Crystal & Symmetry & System & Theory & Remark & Result \\
\hline
Sr(SCN)2 & C2/c & neutral C vacancy, C-rich & r2SCAN meta-GGA & - & formation enthalpy 1.92 eV \\
NbSe2Cl2 & No. 2 & Cl-site F, Wyckoff site 2i, x = 0.16, y = 0.99, z = 0.78 & HSE06 hybrid DFT & further charges may be stable & (1+/0) CTL above the VBM 0.07 eV; (1+/0) CTL below the CBM 1.81 eV \\